Simulation summary

Crystal; Symmetry; System; Method; Remark; Result
(111) Cs2BiF6 surface; Fm-3m, No. 225; 10.7 Å film; mBEEF; -; calculated bandgap 0.00 eV
(100) CaMgTaN3 surface; P21/m, No. 11; 11.5 Å film; HSE; -; electron affinity (EA) 1.82 eV
(110) Cu2HgSiS2Se2 surface; Fmm2, No. 42; 8.3 Å film; GGA-PBEsol; -; surface energy γ 0.56 J/m^2
rock-salt magnesium monoxide; -; point defect Rh_{Mg}, 1 in 27; DFT-LDA; -; "net magnetic moment of the simulation cell (spin only) 1 μ_B; maximum spin magnetic moment on a single atom 0.724 μ_B"
CsNa2As; Pmmn, No. 59; point defect Cd_{Na}, 1 in 16; PET-OMat-S (machine-learned potential); -; ΔE_sub 0.27 eV
(11-20) MgCdSSe surface; P3m1, No. 156; 6.3 Å film; HSE12; -; ionisation energy 6.93 eV
Hf4InSn; P4/mcc; (101) surface, 8.6 Å film; r²SCAN; -; work function 3.83 eV
SrMgSe2; R-3m; -; HISS; -; "calculated minimum direct band gap 3.744 eV; hole effective mass (harmonic mean over directions) 0.402 mₑ"
Ta7Mo; R-3m, No. 166; -; GAM; -; density of states within about 0.4 eV of the Fermi energy 1.113 states/eV per atom
Ti2Hf3C3N2; R3m; neutral H interstitial, 40-atom cell; r²SCAN; -; density of states within about 0.4 eV of the Fermi energy 0.248 states/eV per atom
(100) TiNiGe2 surface; P4/nmm, No. 129; 3.7 Å film; r²SCAN; doubtful: it includes the strain energy of another functional's geometry; surface energy γ 1.23 J/m^2
Mg5ZnO6; P4/mmm; Ga substituting for Zn, 1 in 4; r²SCAN; -; "a 2.991 Å; unit-cell parameter c 12.71 Å; average distance from the dopant site to its 6 nearest neighbors 2.072 Å; relative variation of the volume per atom 1.149 %"
Sr2SnGe2; P4/mbm; neutral Sr interstitial, 30-atom cell, from the pure elements; r2SCAN+SOC; doubtful: it includes the strain energy of another functional's geometry; energy of formation 2.14 eV
Ti6CrMnIr4; Amm2, No. 38; -; PET-OMat-S (machine-learned potential); -; "isotropic aggregate V_S 2.937 km s⁻¹; θ_D from elastic constants 400.5 K"
Pt8Ni; I4/mmm, No. 139; -; PET-OMat-S (machine-learned potential); -; bulk modulus K 227 GPa
Li2HgSnTe4; I-42m; Au substituting for Hg, 1 in 4; DFT-LDA; doubtful: it includes the strain energy of another functional's geometry; ΔE_sub 1.42 eV
(001) RhPt8Al2 surface; C2/m, No. 12; 17.7 Å film; r2SCAN+SOC; -; work function 4.83 eV
Na2PbMnCl6; R3, No. 146; point defect Cl_{i}^×, 30-atom cell, from the pure elements; PET-OMat-S (machine-learned potential); -; energy of formation -0.15 eV
Cs2CdGeTe4; I-42m; -; TM; -; electron band mass 0.46 mₑ
RhPt2Cu5; I4/mmm, No. 139; -; GGA-PBEsol; -; heat of formation -0.05 eV/atom
(110) Y2Sc2AlN5 surface; C2/m, No. 12; 12.1 Å film; HISS; -; calculated bandgap 1.66 eV
CaNiAgGe; P4/nmm, No. 129; -; GGA-PBEsol; without LO-TO splitting; highest Γ-point phonon frequency 263 cm-1
(010) Rb2NiS2 surface; Immm, No. 71; 10.7 Å film; HISS; -; calculated bandgap 1.73 eV
Cd3Hg2S2Te3; R3m; (11-20) surface, 4.4 Å film; HSE; -; ionisation energy 5.88 eV
V5Mn6Si; Cmmm, No. 65; -; GGA-PBEsol; -; calculated bandgap 0.00 eV
(010) Rb2NaMnO4 surface; P21/m, No. 11; 8.9 Å film; r²SCAN; -; calculated bandgap 1.43 eV
In12C2P3N; P1; -; HSE; -; density of states within about 0.4 eV of the Fermi energy 0.219 states/eV per atom
ZrVI6; P-31m, No. 162; point defect Ar_{i}^×, 24-atom cell; HSE06+D3(BJ); not the ground state; "calculated maximum bandgap in the neighbourhood of the Fermi energy 1.485 eV; calculated highest occupied to lowest unoccupied eigenvalue gap 1.485 eV; net magnetic moment of the simulation cell (spin only) 9 μ_B; maximum spin magnetic moment on a single atom 2.675 μ_B"
LaPd2Al4Si; P4/nmm, No. 129; point defect V_{Pd}^× (8-fold site), 32-atom cell; r²SCAN; -; "average outward movement of the atoms coordinating the defect site -0.059 Å; max. displacement of host atoms 0.060 Å"
La2YAlO6; P21/c, No. 14; -; GGA-PBEsol; -; heat of formation -3.46 eV/atom
(10-10) UAu2 surface; P6/mmm, No. 191; 16.6 Å film; r²SCAN; "not the ground state; doubtful: it includes the strain energy of another functional's geometry"; surface energy γ 1.34 J/m^2
Rh3Zn; I4/mmm, No. 139; point defect Hg_{Zn}, 1 in 8; mBEEF; -; density of states within about 0.4 eV of the Fermi energy 0.795 states/eV per atom